Calculated properties

low-density a-InGaZnO₄ model with ρ = 4.75 g·cm⁻³, O atom (bonded to 2 In and 1 Ga; 3.06 Å from the defect) at interstitial H (charge -1; as a hydroxyl; nearest metals Zn at 2.4 Å, In at 2.5 Å, Zn at 2.5 Å, Zn at 2.9 Å and Ga at 3.1 Å) by r2SCAN meta-GGA (remark: not checked against measurements; a learned potential made the glass; metals trap two of the electrons, and in HSE06 such forms are almost never as stable as charge +1; without the cell's charged background, about 0.2 eV higher per unit of positive charge; with the core hole its sign may differ) => initial-state O 1s binding-energy shift (relative to its element's mean in the defect-free film) -0.24 eV, initial-state O 1s binding-energy shift (relative to the same atom without the defect) 0.31 eV